Calculated properties

Crystal	Case	Theory	Remark	Lattice thermal conductivity at 300 K for a defect concentration of 1 × 10¹⁷ cm⁻³ [W/mK]	Lattice thermal conductivity at 300 K for a defect concentration of 1 × 10¹⁸ cm⁻³ [W/mK]	κL at 300 K with 1 × 10¹⁹ defects/cm³ [W/mK]	Lattice thermal conductivity at 300 K for a defect concentration of 1 × 10²⁰ cm⁻³ [W/mK]
4H-silicon carbide	lithium replacing carbon (Li_C), 4H polytype, quasi-cubic (k) C site, charge +1, Li relaxed off the site, like an interstitial beside a vacancy, no free-carrier scattering, averaged over directions	r2SCAN + T-matrix and Boltzmann transport	this method missed its lab check on dopants that give free carriers; the defect's scattering is probably a little low	426	405	301	141